First-principles data

- NbMoW (Imma): hybrid DFT (HSE06) cell volume per atom 17 Å³/atom
- Sc2PtAg (P4/mmm): DFT (PBEsol) cell volume per atom 18 Å³/atom
- CaY2InN (P4/mmm): DFT-LDA cell volume per atom 21 Å³/atom
- SrMgAgSn2 (I-4m2), +1.5% [001] uniaxial strain: DFT (r2SCAN) cell volume per atom 27 Å³/atom
- Mg3Zn3S2Te4 (P1): DFT-LDA cell volume per atom 26 Å³/atom
- Sc2Co3Ir3B4 (Cmmm): DFT (PBEsol) cell volume per atom 11 Å³/atom
- InAlP2 (P-4m2): DFT-LDA cell volume per atom 22 Å³/atom
- In6PAs4Sb (P3m1): WC cell volume per atom 29 Å³/atom